First-principles data

Within SevenNet-l3i5 (machine-learned potential), Ga2AlIn3As3Sb3 [P31m, No. 157] is found to have a bulk modulus of 45 GPa.

Within r²SCAN, Gd_Ag in stannite-type SnZnAg2S4 (1 out of 8) (remark: doubtful) is found to have a total magnetic moment per cell of 6.839 μB and a maximum local spin moment of 6.997 μB.

Within PBEsol, Va_Ru^× (next to 6 Ru and 8 Ti) in Al3Ru8Ti5 [P2/m, No. 10] (calculated in a cell of 32 atoms) is found to have a DOS within ~0.4 eV of E_F of 0.518 states/eV per atom.

ZnCd2Se3 (11-20) [P3m1, No. 156] (10.5 Å thick layer) was studied in TASK, where its ionization potential (IP) equals 5.98 eV.

Ga2Cu3Sc [P6_3/mmc, No. 194] was studied in PBEsol, where its DOS within ~0.4 eV of E_F equals 0.377 states/eV per atom, its isotropic shear modulus μ (Hill approximation) equals 54.55 GPa, its isotropic Young's modulus in the Voigt–Reuss–Hill (VRH) scheme equals 142.2 GPa, its elastic modulus C11 equals 208.9 GPa, its elastic modulus C12 equals 103.2 GPa and its elastic modulus C13 equals 71.63 GPa.

Within HSEsol, a (010) film of Co2FeB (~10 Å thick, outermost Co replaced by Ni) (remark: doubtful) is found to have an electron work function of 3.90 eV.

Re_Hf in cotunnite HfO2 (1 out of 8) was studied in PBEsol, where its energy of substitution equals 8.46 eV.

Within PBEsol, a neutral Se interstitial in Cs2MnSe2 [Ibam] (30-atom cell, from the pure elements) (remark: not the ground state) is found to have a ΔE_f of 0.45 eV.

Sn4Rh3InSr2 [P-4m2, No. 115] was studied in PBEsol, where its DOS within ~0.4 eV of E_F equals 0.595 states/eV per atom.

Within PET-OMat-S (machine-learned potential), Zn2MgSrGe2 [P-3m1, No. 164] is found to have a formation enthalpy of -0.33 eV per atom.

Within HSEsol, ordered Si0.5Ge0.25Sn0.25 [P1, No. 1] is found to have a computed width of the largest electronic gap close to E_F of 0.294 eV and a computed HOMO-LUMO gap of 0.294 eV.

Within HISS, the (11-20) surface of V2Ru3Ge2 [R3m] (8.3 Å film) (remark: doubtful: it includes the strain energy of another functional's geometry) is found to have a surface energy of 2.57 J m-2.

Va_F^× in MnF2 [Pbcn, No. 60] (calculated in a cell of 24 atoms) was studied in PBEsol, where its total magnetic moment per cell equals 1 μB and its maximum local spin moment equals 4.308 μB.

A sheet of PdV2S2Se4 [C2/m] (1 layer) was studied in rVV10, where its formation enthalpy equals -0.48 eV per atom.

The (001) surface of WPt2 [Cmcm] (11.3 Å film) was studied in r²SCAN, where its electron work function equals 5.39 eV.

Within optB88-vdW, Va_V^× in V3KSb5 [P6/mmm, No. 191] (calculated in a cell of 27 atoms) is found to have a DOS within ~0.4 eV of E_F of 0.584 states/eV per atom.

Y3Se2 (10-11) [R-3c, No. 167] (11.3 Å thick layer) was studied in r2SCAN+D3(BJ)-ATM, where its surface energy equals 0.98 J m-2.

CuPd2Hf (100) [Pmmn, No. 59] (6.8 Å thick layer) was studied in HSE06 (remark: doubtful: it includes the strain energy of another functional's geometry), where its surface energy equals 1.60 J m-2.

P_Se (next to 6 La) in YLa4Se5 [I4/mmm, No. 139] (1 out of 25) was studied in r²SCAN, where its DOS within ~0.4 eV of E_F equals 0.558 states/eV per atom.

Ta_Nb (6-fold site) in V2Nb2C3 [R3m, No. 160] (1 out of 8) was studied in optB86b-vdW (remark: doubtful: it includes the strain energy of another functional's geometry), where its energy of substitution equals -0.25 eV.

Cu3Pd5 [Cmmm, No. 65] was studied in r2SCAN+D3(BJ), where its DOS within ~0.4 eV of E_F equals 0.819 states/eV per atom.

Within PET-OMat-S (machine-learned potential), AlB2-type CrB2 (11-20) (4.4 Å thick layer) is found to have a surface energy of 2.71 J m-2.

AlAgPdPt [P4mm, No. 99] was studied in PBEsol, where its DOS within ~0.4 eV of E_F equals 0.263 states/eV per atom.

Lu substituting for Y in SrY2O4 [Fd-3m] (1 in 8) was studied in HSE06, where its energy of substitution equals 0.11 eV.